First-principles data

LDA gives CoAs2 (cobalt diarsenide) (#58) a density of states within about 0.2 eV of the Fermi level of 0.328 states/eV per atom.

LDA gives α-tungsten a density of states within about 0.2 eV of the Fermi level of 0.467 states/eV per atom, a mean Fermi velocity of 8.269 10⁵ m/s, a shear modulus (Hill average) of 159.9 GPa, a Young's modulus (Hill average) of 413.9 GPa, an elastic constant C11 of 569.1 GPa and an elastic constant C12 of 219.0 GPa. As measured, it has a shear modulus of 152 GPa (bcc), a Young's modulus of 400 GPa (bulk), a C11 of 501 GPa (cubic, single crystal, 293 K) and a C12 of 204.5 GPa (single crystal, 298 K).

LDA gives a 2D form of FeI2 (iron(II) iodide) (uniaxially strained by +2% along a shortest lattice vector) a density of states within about 0.2 eV of the Fermi level of 1.345 states/eV per atom, a spin polarisation near the Fermi level of -96.19 % and a largest spin moment on one atom of 3.234 μB.

PBE gives Ni3Sn4 (#12) (uniaxial strain ∥ [010]: -1%) a density of states within about 0.2 eV of the Fermi level of 0.432 states/eV per atom, an energy relative to the unstrained cell of 0.538 meV/atom and a uniaxial stress, positive in tension of -0.927 GPa.